{"compound": "LiTiBr4", "space_group": "P2/m", "method": "r2SCAN+U+rVV10", "principal component of the electric field gradient at the lithium site [×10²¹ V/m²]": 0.019, "electric field gradient asymmetry η at the lithium nucleus": 0.54, "Li quadrupolar coupling magnitude [MHz]": 0.018, "highest Li NQR frequency [MHz]": 0.010, "principal component of the electric field gradient at the titanium site [×10²¹ V/m²]": 5.07, "electric field gradient asymmetry η at the titanium nucleus": 0.06}
{"compound": "GdCoTeO6", "space_group": "P-31c", "method": "r2SCAN+U", "Bader volume averaged over Gd sites [Å^3]": 14.9, "Bader volume averaged over Co sites [Å^3]": 7.2, "Bader volume averaged over Te sites [Å^3]": 8.4, "Bader volume averaged over O sites [Å^3]": 13.1}
{"compound": "cesium strontium lead bromide Cs2SrPbBr6", "space_group": "P4/mmm", "method": "r2SCAN+rVV10 shifted to the HSE06 gap", "direct absorption edge (α = 1 μm⁻¹) [eV]": 2.87, "calculated absorption onset relative to the band gap [eV]": 0.01, "direct absorption edge (α = 10 μm⁻¹) [eV]": 3.71, "optical absorption coefficient for vertical transitions at a wavelength of 589 nm [per μm]": 0.00, "η_max of an ideal 0.5 μm thick solar cell (direct transitions only) [%]": 6.0}
{"compound": "bismuth vanadate", "space_group": "Pnna", "method": "r2SCAN", "remark": "elastically unstable", "calculated density [g/cc]": 6.91, "observed": "BiVO4 (pucherite, Pbcn): density = 6.63 g/cm³ (calculated from unit cell, X-ray)"}
{"compound": "EuPdAl4Si2", "space_group": "P4/mmm", "method": "r2SCAN", "smallest silicon–silicon separation d_min [Å]": 2.33, "first-neighbor distance r(Pd–Al) [Å]": 2.53, "first-neighbor distance r(Eu–Si) [Å]": 3.22}
{"compound": "rubidium actinium gold antimonide RbAcAu2Sb2", "space_group": "P-3m1", "method": "r2SCAN+rVV10", "principal component of the electric field gradient at the antimony site [×10²¹ V/m²]": -25.6, "electric field gradient asymmetry η at the antimony nucleus": 0.00, "Sb quadrupolar coupling magnitude [MHz]": 336, "highest Sb NQR frequency [MHz]": 101}
{"compound": "lanthanum bismuth sulfide La5BiS4", "space_group": "C2/m", "method": "r2SCAN+rVV10", "E_form [eV per atom]": -2.2}
{"compound": "LaScTeO6", "space_group": "P-31c", "method": "r2SCAN", "electron density-of-states effective mass [m0]": 1.1, "effective density of states at the conduction band edge at 300 K [cm^-3]": 2.9e+19, "energy difference between the first and second conduction bands [eV]": 0.02, "hole mass [m0]": 4.2, "m*_DOS,h [m0]": 6.8, "Nv at 300 K [cm^-3]": 4.5e+20}